[PBEsol] ZnLa5S8 (space group I-4): volume = 22.6 Å³ per atom